Calculated properties

Task: estimate the DFT-PBEsol result for Au4RhY5 (P4/mmm).
Answer: mean atomic volume 21.8 Å³/atom

Task: estimate the DFT-r2SCAN result for NbZrLaN3 (P21/m).
Answer: mean atomic volume 13.4 Å³/atom

Task: estimate the MACE-MPA-0 (machine-learned potential) result for YLaO2 (R-3m).
Answer: mean atomic volume 21.2 Å³/atom

Q: What does DFT-PBEsol give for Bi2Al2Pt4ZrHf3 (C2)?
A: The mean atomic volume is 20.8 Å³/atom.

Q: What does DFT-PBEsol give for AgLi2AsSe2S2 (Fmm2)?
A: The mean atomic volume is 21.8 Å³/atom.

Task: estimate the DFT-PBEsol result for FeNi4Al3 (Cmmm) (remark: not the ground state).
Answer: mean atomic volume 11.5 Å³/atom

Task: estimate the DFT-HSE06 result for SnPb2CaTe4 (P4/mmm).
Answer: mean atomic volume 33.6 Å³/atom

Task: estimate the DFT-PBEsol result for TiZr2HfC2N2 (C2/m).
Answer: mean atomic volume 11.5 Å³/atom

Q: What does PET-MAD-S 1.6 (machine-learned potential) give for PbGeSi7C (Pm)?
A: The mean atomic volume is 20.1 Å³/atom.

Q: What does PET-OMat-S (machine-learned potential) give for ErCoSi2 (Cmcm)?
A: The mean atomic volume is 16.0 Å³/atom.

Task: estimate the SevenNet-0 (machine-learned potential) result for SnMgLi2Se3S (Pc).
Answer: mean atomic volume 25.5 Å³/atom

Q: What does r²SCAN+D3(BJ) give for Zr3S2Te2Se2 (P1)?
A: The mean atomic volume is 27.0 Å³/atom.